DFT results

ZnPbSn2SeTe3 (Amm2, #38) by DFT (r2SCAN) => volume 31.6 Å³/atom
Li2CaSi (F-43m) by SCAN => volume 19.9 Å³/atom